1. As4GaIn3 (space group Pmm2): r²SCAN+SOC V/N 26.9 A^3/atom
2. HfSe4Sr2 (space group I4/mmm): HSE06 hybrid DFT (remark: doubtful) electron band mass 0.23 m_e